DFT results

rev-vdW-DF2 run on formation of SiCH3* and an adsorbed fluorine atom from SiFCH3* on silicon-terminated C49-type TiSi2(021) (Miller indices for a < c < b) finished: length of the breaking Si-F bond in the transition state = 2.01 Å, absolute value of the transition-state imaginary frequency, frozen slab = 169 cm⁻¹, q_ads(TS), net Bader charge = -0.49 e, ZPE correction to the forward barrier = -0.03 eV